Computed values

bare Cu(111) surface relative to amorphous SiO₂ with 4.1 OH nm⁻², initial uptake of HfCl4 after the inhibitor butyl(dimethylamino)dimethylsilane (100 Pa; a full layer wherever it stays), P_prec = 10 Pa / transition-state theory on optB88-vdW//r²SCAN+rVV10 (no better than guessing on published processes) (remark: r2SCAN+rVV10 missed its lab check on sticking probabilities; first steps on ideal surfaces, not a film's selectivity; one patch of a glass that a learned potential made; the limits are for a further step that takes 1 s or no time; the slab has a lower form; this approach missed its lab check on selectivity; uptake on Cu(111) is rough; uptake on SiO2 may be too high) / lower limit of log10 of the uptake-rate ratio Cu(111)/SiO₂ at 150 °C: -4.7 / lower limit of log10 of the uptake-rate ratio Cu(111)/SiO₂ at 250 °C: -6.1 / lower limit of log10 of the uptake-rate ratio Cu(111)/SiO₂ at 350 °C: -7.0 / upper limit of the common logarithm of the uptake rate on Cu(111) divided by that on SiO₂, 150 °C: 3.3 / upper limit of the common logarithm of the uptake rate on Cu(111) divided by that on SiO₂, 250 °C: 3.5 / upper limit of the common logarithm of the uptake rate on Cu(111) divided by that on SiO₂, 350 °C: 3.6